Simulation summary

DFT (PBEsol) gives an Au₂In₃Sn(101̄1) slab (space group R3̄m, no. 166) (12.0 Å slab) a γ_surf of 0.72 J/m^2.
DFT (PBEsol) gives the (001) surface of TiNbN2 (space group I41/amd) (4.3 Å film) a γ_surf of 1.50 J/m^2.
DFT (PBE) predicts that the (11-20) surface of PbSnTe3 (space group R3m) (4.3 Å film) has a γ_surf of 0.17 J/m^2.
CHGNet 0.3.0 (machine-learned potential) predicts that the (110) surface of zinc-blende InP (space group F-43m) (8.4 Å film) has a γ_surf of 0.20 J/m^2. As measured, it has a surface energy of 0.86 J/m² ((110) face, fracture surface energy).
MACE-MPA-0 (machine-learned potential) gives a Ba₂PCl(112̄0) slab (space group R3̄m, no. 166) (6.9 Å slab) a γ_surf of 0.60 J/m^2.
LAK predicts that the (001) facet of strontianite (SrCO₃) (space group Pnma, no. 62) (12.6 Å slab) (remark: doubtful: it includes the strain energy of another functional's geometry) has a γ_surf of 0.78 J/m^2.
DFT-LDA gives an IrPtO₄(100) slab (space group P4̄2₁m, no. 113) (4.6 Å slab) (remark: doubtful: it includes the strain energy of another functional's geometry) a γ_surf of 2.17 J/m^2.
DFT (PBEsol) predicts that a Hf₂ZrC₃(010) slab (space group Immm, no. 71) (9.3 Å slab) has a γ_surf of 1.95 J/m^2.
PET-OMat-S+D3(BJ) (machine-learned potential) predicts that a ZnGeN₂(112̄0) slab (space group R3m, no. 160) (9.6 Å slab) has a γ_surf of 1.50 J/m^2.
DFT (PBEsol) gives a RuRhCoAl₃(010) slab (space group Amm2, no. 38) (8.3 Å slab) a γ_surf of 2.52 J/m^2.
r2SCAN+SOC gives a NaCl-type InTe(001) slab (15.7 Å slab) a γ_surf of 0.25 J/m^2.
revPBE predicts that a Fe₂CoPd(110) slab (space group P4/mmm, no. 123) (7.6 Å slab) (remark: doubtful: it includes the strain energy of another functional's geometry) has a γ_surf of 1.97 J/m^2.